Calculated properties

| compound | symmetry | system | functional | remark | result |
|---|---|---|---|---|---|
| monoclinic Al3GaIn2P6 | Pm, No. 6 | neutral P vacancy (V_P) (next to 3 Al and 1 Ga), 24-atom cell, μ_i = μ_i(pure element) | HSE06 | doubtful: it includes the strain energy of another functional's geometry | formation enthalpy 4.4 eV |
| tetragonal Cd4SSe2Te | I-42m, No. 121 | - | HSE06 | - | computed bandgap energy 1.5 eV |
| tetragonal CCo2MgRu | P4/mmm, No. 123 | - | PBEsol | - | magnetic moment per atom 0.4 Bohr magnetons per atom |
| orthorhombic As6Ba3Ir3Ni2Ru | F222, No. 22 | - | SOGGA | doubtful: it includes the strain energy of another functional's geometry | mixing energy relative to BaRuIrAs2 and BaNiIrAs2 in the I-4m2 structure -3.741 meV/atom |
| MnFeCo4Pd2Ni8 | Fmmm | - | PBEsol | - | V/N 11 A^3/atom |
| hexagonal O3PdRa | P63mc, No. 186 | Cu dopant on a Pd site (Cu_Pd), site fraction 1/6 | HSE06 | doubtful: the cell's symmetry or starting geometry may have kept it from a lower structure | computed largest energy gap near the Fermi level 1.255 eV; computed energy gap between occupied and unoccupied states 1.021 eV |
| rhombohedral Co3Mn | R-3m, No. 166 | - | r²SCAN+SOC | - | computed bandgap energy 0.0 eV |
| hexagonal Mo2NiRu3 (11-20) | P-6m2, No. 187 | 6.8 Å thick layer | LDA | doubtful: it includes the strain energy of another functional's geometry | surface energy 3.2 J m-2 |